First-principles data

[DFT-PBEsol] LaFe2AsN (#63), +2% biaxial strain in the (100) plane, other dimensions held: mean NN distance = 2.083 Å, shortest center-to-vertex distance in the As coordination polyhedron = 2.459 Å, distance from As to its farthest first-shell neighbor = 2.466 Å
[Stillinger-Weber (force field)] zinc blende ZnS (#216), -1% uniaxial strain along [111]: wavenumber of the lowest-lying optical phonon at the Brillouin zone centre (negative if imaginary) = 472.1 cm⁻¹